Calculated properties

ZB gallium arsenide, gallium–arsenic divacancy, charge -2, atom: As with 3 Ga at 2.41 to 2.42 Å, 2.2 Å from the defect; r2SCAN ΔSCF (remark: such values missed their lab check; one k-point can split like atoms by about 0.3 eV); ΔBE(As 3d) vs. defect-free bulk: -1.19 eV; initial-state contribution to the As 3d core-level shift relative to the perfect crystal: -1.19 eV; ΔE_B(As 3d) due to final-state effects (vs. the pristine host): 0.00 eV
Al2O3/As-terminated In0.5Ga0.5As(001), As atom (bonded to 1 Ga at 2.47 Å, 1 As at 2.49 Å and 1 In at 2.65 Å; 2.3 Å from the defect's centre; 1.0 Å into the In0.5Ga0.5As from the interface) at a regular As-As bond with added H (charge +1; 1.4 Å into the In0.5Ga0.5As from the interface) in a stack; PBEsol ΔSCF on HSE06 geometries (remark: atoms' shifts narrowly missed their lab check; one small model of the interface; the alloy is an ordered stand-in); As 3d CLS vs. the same atom with the defect absent: 0.11 eV; As 3d initial-state shift referenced to the same atom without the defect: 0.08 eV; ΔE_B^final(As 3d), screening term only, vs. the same atom without the defect: 0.03 eV
CuAu-I ordered InGaAs2 (P-4m2), C on As's site next to interstitial H, In and Ga in alternate (001) planes (the real alloy is mostly random), charge 0, atom: As with 2 Ga at 2.41 to 2.51 Å and 2 In at 2.65 to 2.66 Å, 3.4 Å from the defect; PBEsol ΔSCF on r2SCAN geometries (remark: such values missed their lab check; one k-point can split like atoms by about 0.3 eV); ΔBE(As 3d) vs. defect-free bulk: 0.18 eV
cubic boron arsenide (F-43m), Zn at the B position, charge -1, atom: As with 3 B at 2.05 Å and 1 Zn at 2.27 Å, 2.3 Å from the defect; r2SCAN ΔSCF (remark: such values missed their lab check); ΔBE(As 3d) vs. defect-free bulk: -1.11 eV; initial-state contribution to the As 3d core-level shift relative to the perfect crystal: -1.10 eV; ΔE_B(As 3d) due to final-state effects (vs. the pristine host): -0.01 eV
α-aluminum oxide (R-3c), As at the O position, charge +1, atom: As with 1 O at 1.98 Å and 3 Al at 2.21 to 2.27 Å, part of the defect; r2SCAN ΔSCF (remark: such values missed their lab check); As 3d binding energy minus that of arsenic substituting for aluminum in charge state +2: -5.30 eV; initial-state contribution to the As 3d core-level shift relative to substitutional As on the Al site in charge state +2: -5.65 eV; final-state component of the As 3d CLS (vs. As_Al with q = +2): 0.35 eV
c-silicon, As in an interstitial position, charge -1, atom: As with 6 Si at 2.26 to 2.91 Å, part of the defect; PBEsol ΔSCF on r2SCAN geometries (remark: such values missed their lab check; one k-point can split like atoms by about 0.3 eV); As 3d binding energy minus that of arsenic substituting for silicon in charge state +1: -2.36 eV
alpha-quartz silica, As at the Si position neighboring Al at the Si position, charge 0, atom: As with 4 O at 1.64 to 1.70 Å, part of the defect; r2SCAN ΔSCF (remark: such values missed their lab check); As 3d binding energy minus that of arsenic substituting for silicon in charge state +1: -1.25 eV; initial-state contribution to the As 3d core-level shift relative to substitutional As on the Si site in charge state +1: -1.29 eV; final-state component of the As 3d CLS (vs. As_Si with q = +1): 0.04 eV
pseudomorphic Al0.25Ga0.75As on GaAs(001), As atom (bonded to 1 Al at 2.45 Å and 3 Ga at 2.46 Å; 0.7 Å into the GaAs from the interface) in a stack; PBEsol ΔSCF on HSE06 geometries (remark: atoms' shifts narrowly missed their lab check; one small model of the interface; the alloy is an ordered stand-in); As 3d core-level shift with respect to the mean binding energy in the GaAs interior: -0.05 eV; initial-state component of the arsenic 3d chemical shift from the mean peak position inside the GaAs: -0.10 eV; electronic relaxation contribution to the As 3d BE shift from the average over interior arsenic atoms of the GaAs: 0.05 eV